1. K3AmO4 (P2/c, No. 13): DFT (r2SCAN) m_h at 8° to the (001) plane normal 4.0 m_0, m_h* (8° from a) 9.7 m_0, hole effective mass along b 12 m_0
2. Co2NiPdN (P4/mmm, No. 123): DFT (r2SCAN) Co 3d PDOS at E_F (states/eV/Co atom) 0.90, Ni 3d PDOS at E_F (states/eV/Ni atom) 0.91, Pd 4d PDOS at E_F (states/eV/Pd atom) 0.44, N 2p PDOS at E_F (states/eV/N atom) 0.13
3. Eu(BH4)2 (Pbcn, No. 60): hybrid DFT (HSE06) computed band gap 3.62 eV
4. La2Ir9B6 (P6/mmm, No. 191): DFT (r2SCAN) unscreened plasma energy of the conduction electrons 3.93 eV, minimum unscreened plasma energy over polarizations 3.36 eV, lowest plasmon energy ħω_pl 8.11 eV, solar absorptivity of the opaque material 53 %, visible light transmission (VLT) through a 10 nm film 34 %, spectral extent of optical hyperbolicity 0.00 eV
5. Mg3MnSe4 (Pmn21, No. 31): r2SCAN+rVV10 highest spin moment in any atom-centred sphere 4.32 μ_B, altermagnetic stabilisation energy, min E_other − min E_AM -1.9 meV per magnetic atom
6. Ra2ZnPuO6 (Immm, No. 71): r2SCAN+U formation energy per atom -2.69 eV/atom
7. La2Rh4PtAs3 (P-4m2): DFT (r2SCAN) EFG tensor eigenvalue V_zz for La 4.10 ×10²¹ V/m², La quadrupolar asymmetry parameter η_Q 0.04, size of the La NMR quadrupolar coupling C_Q 20.4 MHz, frequency of the uppermost La NQR line 4.37 MHz
8. HfRh4 (I4/m, No. 87): DFT (r2SCAN) volume-normalized absorption cross section of a small nanosphere in water (400–700 nm) 8.0 μm²/μm³, volume-normalized absorption cross section of a small nanosphere in water (700–1350 nm) 2.4 μm²/μm³